Computed values

| Formula | Method | Remark | Exchange-reaction energy with a surface atom [eV] |
|---|---|---|---|
| Co adatom on pseudomorphic 2 ML Ni/Ru(0001) | PBEsol | it's partly embedded in the top layer; the added element's arrangement is assumed | -0.006 |
| a single Co adatom on Cu(111) with Zr in a quarter of its top layer | r²SCAN+rVV10 | the adatom is metastable, as it's lower once it enters or rearranges the surface; functionals disagree on its spin; the added element's arrangement is assumed | -0.908 |